Simulation summary

Crystal, Space group, System, Functional, Remark, Result
Si-I, -, "substitutional gold dopant complexed with interstitial vanadium, charge -1, spin 3/2, about C3v symmetry, nucleus: Si with 4 Si at 2.36 to 2.43 Å and 1 V at 2.72 Å, 2.72 Å from the atom with the most spin, mean of 3 alike", PBEsol on HSE06 geometries, sensitive to the k-mesh, spin-up minus spin-down electron count in the atom's Voronoi cell 0.085 electrons
zinc-blende GaP, F-43m, "niobium dopant on a gallium site (Nb_Ga), charge +1, spin 1/2, about D2d symmetry, nucleus: P with 4 Ga at 2.35 to 2.36 Å, 4.55 Å from the atom with the most spin, mean of 4 alike", PBEsol on HSE06 geometries, -, spin-up minus spin-down electron count in the atom's Voronoi cell 0.003 electrons
monoclinic HfO2, P2_1/c, "carbon–lutetium defect pair (C_O–Lu_Hf), charge +2, spin 1/2, on the O site with 3 Hf at a mean 2.08 Å, about C1 symmetry, nucleus: Hf with 6 O at 2.06 to 2.22 Å and 1 C at 2.30 Å, 2.3 Å from the atom with the most spin", PBEsol on HSE06 geometries, -, spin-up minus spin-down electron count in the atom's Voronoi cell 0.099 electrons
zircon-type HfSiO4, -, "aluminum–titanium defect pair (Al_Si–Ti_Hf), charge 0, spin 1/2, about Cs symmetry, nucleus: Al with 4 O at 1.70 to 1.83 Å, part of the defect, 1.83 Å from the atom with the most spin", r2SCAN on HSE06 geometries, -, spin-up minus spin-down electron count in the atom's Voronoi cell -0.007 electrons
monoclinic ZrO2, -, "chlorine–scandium defect pair (Cl_O–Sc_Zr), charge +1, spin 1/2, on the O site with 3 Zr at a mean 2.09 Å, about C1 symmetry, nucleus: Sc with 6 O at 2.01 to 2.30 Å and 1 Cl at 2.41 Å, part of the defect, 2.3 Å from the atom with the most spin", DFT-HSE06, this charge is never the stable one, spin-up minus spin-down electron count in the atom's Voronoi cell -0.007 electrons; site-projected net spin of s character (PAW sphere) -0.001 electrons; integrated p spin density inside the atomic PAW sphere -0.001 electrons; d-orbital spin population in the atom's PAW sphere -0.006 electrons
wurtzite AlN, P6_3mc, "scandium–titanium defect pair (Sc_Al–Ti_Al), charge -1, spin 1, about Cs symmetry, nucleus: Ti with 4 N at 2.03 to 2.22 Å, part of the defect and with the most spin", PBEsol on HSE06 geometries, -, spin-up minus spin-down electron count in the atom's Voronoi cell 1.244 electrons
bixbyite Y2O3, -, "germanium–zirconium defect pair (Ge_Y–Zr_Y), charge +1, spin 1/2, on the Y site with 6 O at a mean 2.28 Å and the Y site with 6 O at a mean 2.28 Å, about C1 symmetry, nucleus: Y with 6 O at 2.22 to 2.37 Å, 3.81 Å from the atom with the most spin", r2SCAN on HSE06 geometries, this charge is never the stable one, spin-up minus spin-down electron count in the atom's Voronoi cell 0.009 electrons
4H-SiC, -, "interstitial ruthenium (Ru_i), 4H polytype, charge -1, spin 1/2, about C1 symmetry, nucleus: Si with 3 C at 1.85 to 1.96 Å and 1 Ru at 2.16 Å, 2.16 Å from the atom with the most spin", r2SCAN on HSE06 geometries, -, spin-up minus spin-down electron count in the atom's Voronoi cell 0.031 electrons
zinc-blende GaAs, F-43m, "platinum dopant on a gallium site (Pt_Ga), charge -2, spin 1/2, about Cs symmetry, nucleus: Pt with 4 As at 2.41 to 2.42 Å, part of the defect and with the most spin", DD-PBE0 on HSE06 geometries, -, spin-up minus spin-down electron count in the atom's Voronoi cell 0.376 electrons
rutile (TiO2), -, "silver dopant on a titanium site (Ag_Ti), charge 0, spin 1/2, about D2h symmetry, nucleus: Ag with 6 O at 2.00 to 2.09 Å, part of the defect and with the most spin", DD-PBE0 on HSE06 geometries, this charge is never the stable one, spin-up minus spin-down electron count in the atom's Voronoi cell 0.376 electrons
Ge-I, -, "indium–sulfur defect pair (In_Ge–S_Ge), at the measured lattice, charge 0, spin 1/2, about C3v symmetry, nucleus: In with 3 Ge at 2.56 Å and 1 S at 2.65 Å, part of the defect, 4.03 Å from the atom with the most spin", DD-PBE0 on HSE06 geometries, the cell is far too small for this state; sensitive to the k-mesh, spin-up minus spin-down electron count in the atom's Voronoi cell 0.008 electrons
C, Fd-3m, "Mg on C's site next to Si on C's site, charge +1, spin 1/2, about Cs symmetry, nucleus: Si with 3 C at 1.82 Å and 1 Mg at 2.23 Å, part of the defect, 2.38 Å from the atom with the most spin", PBEsol on HSE06 geometries, probably depends on the cell's size, spin-up minus spin-down electron count in the atom's Voronoi cell 0.013 electrons
rutile SnO2, -, "nickel dopant on a tin site (Ni_Sn), charge -2, spin 1, about D2h symmetry, nucleus: Sn with 6 O at 2.01 to 2.10 Å, 3.14 Å from the atom with the most spin, mean of 2 alike", DD-PBE0 on HSE06 geometries, -, spin-up minus spin-down electron count in the atom's Voronoi cell 0.001 electrons
wurtzite ZnO, P63mc, "Cu on Zn's site next to S on O's site, charge 0, spin 1/2, about Cs symmetry, nucleus: O with 4 Zn at 1.97 to 1.98 Å, 5.4 Å from the atom with the most spin", r2SCAN on HSE06 geometries, -, spin-up minus spin-down electron count in the atom's Voronoi cell 0.011 electrons
ordered Hf0.5Zr0.5O2, Pc, "tungsten–vacancy defect pair (W_Hf–v_O), polar orthorhombic phase, Hf and Zr in alternate (001) planes, charge +1, spin 1/2, on the O site with 2 Hf and 2 Zr at a mean 2.19 Å, about C1 symmetry, nucleus: W with 6 O at 1.94 to 2.16 Å, part of the defect and with the most spin", PBEsol on HSE06 geometries, -, spin-up minus spin-down electron count in the atom's Voronoi cell 0.703 electrons
c-BN, -, "vanadium dopant on a boron site, charge 0, spin 1, about Td symmetry, nucleus: V with 4 N at 1.83 Å, part of the defect and with the most spin", PBEsol on HSE06 geometries, -, spin-up minus spin-down electron count in the atom's Voronoi cell 1.722 electrons